DFT results

| Crystal | Space group | System | Functional | Remark | Result |
|---|---|---|---|---|---|
| NaNi3O6 | C2/m, no. 12 | - | r2SCAN+U | - | decomposition energy ΔEd (compound minus competing phases) 12 meV per atom |
| MgNi2 | Fd-3m | (111) surface | r2SCAN | - | work function Φ 3.4 eV |
| RbAu(IO3)4 | C2, no. 5 | - | r2SCAN | - | crystallographic density Dx 5.42 g/cc; atomization energy per atom 2.86 eV atom⁻¹ |
| Ba4Al2Hf2O11 | R-3m, no. 166 | - | r2SCAN | - | crystallographic density Dx 6.63 g/cc; decomposition energy ΔEd (compound minus competing phases) 42 meV per atom; atomization energy per atom 6.53 eV atom⁻¹ |
| −1%-strained Pt/Os(0001) at 150 °C | - | - | Our DFT code (PBE) | - | d-band centroid -2.82 eV; lowest ΔE for place exchange with the second layer 0.80 eV; CO adsorption energy E_ads -1.42 eV; M–CO stretching frequency of atop CO 481 cm^-1; ν(C–O) of atop CO 2072 cm^-1 |
| NeArAs4O6 | P6/mmm | - | HSE06 | - | calculated smallest direct gap 4.66 eV |
| Sr2MnFeO6 | P-6m2, no. 187 | - | r2SCAN+U | - | crystallographic density Dx 5.32 g/cc; decomposition energy ΔEd (compound minus competing phases) 54 meV per atom; electronic DOS g(EF) 0.26 per eV per atom |
| SrSi2O5 | Pmn21 | - | r2SCAN | - | crystallographic density Dx 3.34 g/cc; atomization energy per atom 6.32 eV atom⁻¹ |
| KLiSiF6 | F-43m, no. 216 | - | r2SCAN | - | volume per atom 12 A^3/atom |
| Mg dissolved in Al at 205°C under +0.4 GPa | - | - | VASP (PBE) | positive pressure is hydrostatic tension | barrier height of the exchange jump 0.423 eV; lattice relaxation volume of the solute 5.06 Å^3; jump-rate prefactor 5.24 THz; log₁₀ solute diffusivity (cm²/s) -13.98 |
| GaAlO3 | R3c | - | r2SCAN's bands and phonons, by Fröhlich's formula | - | Fröhlich polaron coupling constant for the carrier type with stronger coupling, using phonons from r2SCAN 3.7 |
| 3-fold coordinated fluorine atom in a 3.2 nm HfO2 dielectric (1.3 nm SiO2 underlayer, +0.2 V dipole) | - | - | HSE06 trap levels in a Markov noise model with charge-sheet steps | - | log10 of the RTN magnitude in µV 2.28 |